Calculated properties

## Li1 O1 Rb1 (P63/mmc)
DFT-r2SCAN results
magnetic moment per atom: 0.00 μ_B/atom

## stannite Ag2ZnSnS4
r2SCAN+rVV10 results
magnetic moment per atom: 0.00 μ_B/atom

## Bi1 Pt2 Sc5 (I4/mcm)
DFT-r2SCAN results
magnetic moment per atom: 0.00 μ_B/atom

## Au1 K1 Te1 (P63/mmc)
DFT-r2SCAN results
magnetic moment per atom: 0.00 μ_B/atom

## SrTa2N4 (P2/c)
r2SCAN+rVV10 results
magnetic moment per atom: 0.00 μ_B/atom

## Cs1 Nb3 O10 Pb2 (P4/mmm)
DFT-r2SCAN results
magnetic moment per atom: 0.00 μ_B/atom

## SrNi2As2 (I4/mmm)
DFT-r2SCAN results
magnetic moment per atom: 0.00 μ_B/atom

## B5 F4 K4 N5 (Pc)
DFT-r2SCAN results
magnetic moment per atom: 0.00 μ_B/atom